Within r2SCAN+rVV10, Hf0.5Zr0.5O2:Ba (Pca2₁, 3.12% cation-site substitution, 1.56% of O sites vacant for charge balance) ((001)-oriented film at +2% epitaxial strain, biaxial, one Zr16Hf15BaO63 special quasirandom structure, uniform switching in which polar layers become spacers and vice versa) is found to have a volume per cation site (at the transition state) of 35.04 Å³ and a calculated band gap (at the transition state) of 4.10 eV.